DFT results

crystal; space group; system; theory; remark; result
HfTaIn4; P4/mmm, tetragonal; +2% biaxial strain in the (001) plane; DFT (PBEsol); -; cell volume per atom 22.4 A^3/atom
InGa2Al3As6; P3m1, trigonal; +1.5% biaxial strain in the (0001) plane; HSE06 hybrid DFT; without LO-TO splitting; top zone-centre optical mode 378 cm⁻¹
BaAs2; C2/c; -; DFT (PBEsol); -; "D_calc 5.779 g/cm3; nearest-neighbor distance averaged over all atoms 2.848 angstrom; a 7.870 angstrom; cell length b 4.554 angstrom; c 9.209 angstrom; conventional unit cell angle β 90.05 deg"
La2NbAsO8; I-4m2, tetragonal; -; DFT (PBEsol); -; static dielectric constant κ 11.9
Sr5LaMg2Ag4; I4/mmm, tetragonal; -; HSE06 hybrid DFT; -; near-Fermi-level density of states (DOS, window half-width ≈ 0.4 eV) 0.712 states/eV per atom
La2ZnO2; I4/mmm, tetragonal; -; DFT (PBEsol); -; "a 4.099 angstrom; c 12.63 angstrom; D_calc 5.871 g/cm3; nearest-neighbor distance averaged over all atoms 2.592 angstrom"
Ta2WN3; R32, rhombohedral; -; DFT-LDA; -; ΔHf -1.24 eV/atom
ordered Ge0.5Si3.5C; R3m, rhombohedral; -1% biaxial strain in the (0001) plane; r2SCAN meta-GGA; -; softest optical mode frequency at q = 0 (negative if unstable) 85.15 cm⁻¹